compound & system & theory & remark & result \\
\hline
wurtzite aluminum nitride & Ge(Al)-V(N) complex, charge 0, atom: N with 3 Al at 1.88 to 1.89 Å and 1 Ge at 1.97 Å, 2.0 Å from the defect & HSE06 ΔSCF on r2SCAN geometries & such values missed their lab check & N 1s core-electron binding energy shift (ΔCEBE) relative to the pristine lattice -0.11 eV \\
Si3N4 on the polar faces of Al0.25Ga0.75N & mean line of the regular N atoms inside the amorphous Si3N4 in a stack & HSE06 ΔSCF & one small model of the interface; includes this model's interface dipole & N 1s chemical shift from the average binding energy in the bulk-like region of the Al0.25Ga0.75N 0.16 eV \\
a-Al2O3 functionalized with OH at 7.2 groups/nm² & N atom (bonded to 2 C and Mo, and to Al of the surface) of intact adsorbed Mo(NMe2)4, coverage 0.90 × 10¹⁴ cm⁻² & HSE06 ΔSCF on r2SCAN+rVV10 geometries & not checked against measurements; one small patch, and a learned potential made the glass; the surface is metastable, as it has a lower form; at best metastable, as a reacted form is lower & core-level N 1s binding-energy shift (relative to N bonded to 2 C and Mo in gaseous Mo(NMe2)4) 0.66 eV \\
bare CoSi2(111), ending in a Si-Co-Si trilayer & N atom (bonded to N) of intact adsorbed N2, coverage 0.91 per nm² & r2SCAN ΔSCF on r2SCAN+rVV10 geometries & not checked against measurements & ΔE_B(N 1s) vs. N bonded to N in N2(g), Φ of the adsorbate-free surface added -5.80 eV; initial-state (IS) contribution to the N 1s core-electron binding energy (CEBE) shift from N bound to another N atom in gaseous N2, corrected by adding the adsorbate-free substrate's work function 0.24 eV; final-state part of ΔBE(N 1s) vs. N bonded to N in N2(g) (work function Φ of the adsorbate-free surface added) -6.04 eV \\
Ru(0001)-(1×1)-H with H in all fcc hollows & N atom (in C8H25MoN4; bonded to 2 C and Mo; N-C 1.45 Å, N-Mo 1.97 Å; one of 2 alike) of reacted Mo(NMe2)4 (turned into C8H25MoN4 (with H from the slab, on Ru)), coverage 0.99 × 10¹⁴ cm⁻² & RPBE ΔSCF on r2SCAN+rVV10 geometries & not checked against measurements; other products may be lower & core-level N 1s binding-energy shift (relative to N bonded to 2 C and Mo in gaseous Mo(NMe2)4, after adding the adsorbate-free surface's work function) 0.07 eV \\
SiO2/Si3N4 & N atom (bonded to 4 Si at 1.82 to 1.89 Å; 4.4 Å from the defect's centre; 1.7 Å into the amorphous Si3N4 from the interface) at an O vacancy (charge +2; 1.4 Å into the amorphous SiO2 from the interface) in a stack & PBEsol ΔSCF on HSE06 geometries & atoms' shifts narrowly missed their lab check; one small model of the interface & N 1s chemical shift relative to the same atom in the absence of the defect 2.28 eV; initial-state part of the defect-induced N 1s BE shift (same atom, with vs. without the defect) 2.44 eV; final-state term of ΔE_B(N 1s) relative to the same atom in the defect-free model -0.16 eV \\
α-cristobalite SiO2(101) with 4.9 Q³ silanols/nm² & N atom (in C4H12NSi; bonded to 2 C and Si; accepting an H bond from O) of the adsorbed product of the step O-H* + SiMe2(NMe2)2 → O-SiMe2(NMe2)* + HNMe2, coverage 0.61 × 10¹⁴ cm⁻² & HSE06 ΔSCF on r2SCAN+rVV10 geometries & not checked against measurements; the product may have lower forms & nitrogen 1s core-level shift (CLS) vs. the N atom with 2 C and one Si as nearest neighbours in the free SiMe2(NMe2)2 molecule 0.93 eV \\
hydroxylated m-HfO2(-111) slab with 2.3 singly coordinated and 2.3 bridge-bonded OH groups per nm² of surface & N atom (in C6H18HfN3; bonded to 2 C and Hf) of reacted Hf(NMe2)4 (split into C6H18HfN3 (on Hf and O) and C2H7N (with H from the slab, with no bond to the surface)), coverage 0.76 × 10¹⁴ cm⁻² & HSE06 ΔSCF on r2SCAN+rVV10 geometries & not checked against measurements; other products may be lower & N 1s BE shift from N attached to 2 C and one Hf in TDMAHf vapor -0.37 eV \\
hexagonal gallium(III) nitride & Zn(Ga) defect, charge -1, atom: N with 3 Ga at 1.91 to 1.92 Å and 1 Zn at 2.02 Å, 2.0 Å from the defect & PBEsol ΔSCF on r2SCAN geometries & such values missed their lab check & N 1s core-electron binding energy shift (ΔCEBE) relative to the pristine lattice -0.83 eV \\
bare Si(100), with buckled dimers (p(2×2)) & N atom (bonded to 2 H and C, and to Si of the surface) of intact adsorbed tBuNH2, coverage 0.85 per nm² & PBEsol ΔSCF on r2SCAN+rVV10 geometries & not checked against measurements & core-level N 1s binding-energy shift (relative to N bonded to 2 H and C in gaseous tBuNH2) 1.30 eV \\
bare (0001)-oriented β-Si3N4 surface & N atom (bonded to 2 C and Si, and to Si of the surface) of intact adsorbed SiMe3(NMe2), coverage 0.67 × 10¹⁴ cm⁻² & HSE06 ΔSCF on r2SCAN+rVV10 geometries & not checked against measurements; the surface is metastable, as it has a lower form; at best metastable, as a reacted form is lower & XPS chemical shift of N 1s with respect to N bonded to 2 C and one Si in gaseous (dimethylamino)trimethylsilane 2.06 eV \\
Mo(110)-(2×1)-O (θ = 1/2, 3-fold hollow sites) & N atom (in C2H6N; bonded to 2 C, and to 2 Mo of the surface) of the adsorbed product of the step Ti(NMe2)4 → Ti(NMe2)3* + NMe2*, coverage 0.89 × 10¹⁴ cm⁻² & PBEsol ΔSCF on r2SCAN+rVV10 geometries & not checked against measurements; the product may have lower forms & N 1s binding energy shift with respect to N bound to 2 C and one Ti in gas-phase TDMAT (work function of the adsorbate-free surface added) 0.63 eV \\
hydroxylated bixbyite In2O3(111) surface with 3.4 bridging OH groups per nm² & N atom (in C6H6N; bonded to H and C, and to In of the surface) of the adsorbed product of the step OH* + aniline → NHPh* + H2O, coverage 0.56 × 10¹⁴ cm⁻² & r2SCAN ΔSCF on r2SCAN+rVV10 geometries & not checked against measurements; the product may have lower forms & N 1s binding energy shift relative to N bonded to 2 H and C in gas-phase aniline -3.42 eV; initial-state part of the N 1s shift (relative to N bonded to 2 H and C in gaseous aniline) -1.25 eV; final-state (screening) part of the N 1s shift (relative to N bonded to 2 H and C in gaseous aniline) -2.17 eV \\
hexagonal boron nitride & H(i) defect, at the measured lattice, charge +1, atom: N with 1 H at 1.04 Å and 3 B at 1.53 Å, 1.0 Å from the defect & PBEsol ΔSCF on r2SCAN geometries & such values missed their lab check & N 1s core-electron binding energy shift (ΔCEBE) relative to the pristine lattice 3.30 eV \\
ZrO2(-111) (monoclinic, clean surface) & N atom (in C3H10NSi; bonded to H and Si, and to 2 Zr of the surface) of reacted SiMe3(NHSiMe3) (split into C3H9Si (on O) and C3H10NSi (on Zr)), coverage 0.75 × 10¹⁴ cm⁻² & PBEsol ΔSCF on r2SCAN+rVV10 geometries & not checked against measurements; other products may be lower & core-level N 1s binding-energy shift (relative to N bonded to H and 2 Si in gaseous SiMe3(NHSiMe3)) -1.16 eV \\
Si3N4 on the polar faces of GaN & N atom (bonded to 3 Si at 1.72 to 1.75 Å; 3.2 Å from the defect's centre; 3.3 Å into the amorphous Si3N4 from the interface at the Ga face (0001) of GaN) at an N vacancy (charge +1; 3.7 Å into the amorphous Si3N4 from the interface at the Ga face (0001) of GaN) in a stack & r2SCAN ΔSCF on HSE06 geometries & atoms' shifts narrowly missed their lab check; one small model of the interface; includes a wider rearrangement of the stack & N 1s chemical shift relative to the same atom in the absence of the defect -0.05 eV \\